[r2SCAN] Li2Zn5TiS8 in P-4, (110) surface plane: surface energy = 0.65 J/m²